Calculations on MgPt9Sn2 (space group P4/mmm) with r2SCAN meta-GGA yield a mean imaginary dielectric constant ε₂ due to interband transitions at wavelengths of 800 to 2500 nm of 30.
Calculations on ScNiRhGe3 (space group I4/mmm) with r2SCAN meta-GGA yield a mean imaginary dielectric constant ε₂ due to interband transitions at wavelengths of 800 to 2500 nm of 34.
With r2SCAN meta-GGA, we obtain for Co2Sc3Ge3 (space group Cmcm) a mean imaginary dielectric constant ε₂ due to interband transitions at wavelengths of 800 to 2500 nm of 29.
With r2SCAN meta-GGA, we obtain for Co3FeZr2 (space group R-3m) a mean imaginary dielectric constant ε₂ due to interband transitions at wavelengths of 800 to 2500 nm of 44.
Calculations on Sc8GeSe4S3 (space group R-3m) with r2SCAN meta-GGA yield a mean imaginary dielectric constant ε₂ due to interband transitions at wavelengths of 800 to 2500 nm of 13.
Calculations on La2TaIr3 (space group R-3m) with r2SCAN meta-GGA yield a mean imaginary dielectric constant ε₂ due to interband transitions at wavelengths of 800 to 2500 nm of 27.
With r2SCAN meta-GGA, we obtain for Pd3Ba2P (space group Pmm2) a mean imaginary dielectric constant ε₂ due to interband transitions at wavelengths of 800 to 2500 nm of 19.
With r2SCAN meta-GGA, we obtain for Ga2Pd9Te (space group P4/mmm) a mean imaginary dielectric constant ε₂ due to interband transitions at wavelengths of 800 to 2500 nm of 46.